Calculated properties

crystal & space group & system & theory & remark & result \\
\hline
C & Fd-3m & complex formed by substitutional S and the vacancy, charge -2 & DFT (r2SCAN) & such values missed their lab check; one k-point can split like atoms by about 0.3 eV & C 1s binding-energy shift from the defect-free crystal in the initial-state approximation (average of 6 atoms 2.0 Å from the defect center) -2.89 eV; C 1s binding-energy shift from the defect-free crystal in the initial-state approximation (average of 11 atoms 2.7 Å from the defect center) -1.67 eV \\
4H-SiC & - & complex formed by an Al-on-Si substitution and an O interstitial defect, 4H polytype, charge +1, on the Si site with 4 C at 1.88 to 1.89 Å and the C site with 4 Si at 1.88 to 1.90 Å & DFT (r2SCAN) & such values missed their lab check & C 1s E$_B$(defective) − E$_B$(pristine) in the initial-state picture for an atom 1.8 Å from the defect centre 3.83 eV; C 1s binding-energy shift from the defect-free crystal in the initial-state approximation (average of 2 atoms 2.2 Å from the defect center) -0.23 eV; Si 2p E$_B$(defective) − E$_B$(pristine) in the initial-state picture for an atom 2.5 Å from the defect centre 1.10 eV; C 1s E$_B$(defective) − E$_B$(pristine) in the initial-state picture for an atom 2.6 Å from the defect centre 0.41 eV; C 1s E$_B$(defective) − E$_B$(pristine) in the initial-state picture for an atom 2.7 Å from the defect centre 0.27 eV; Si 2p E$_B$(defective) − E$_B$(pristine) in the initial-state picture for an atom 2.9 Å from the defect centre 0.22 eV \\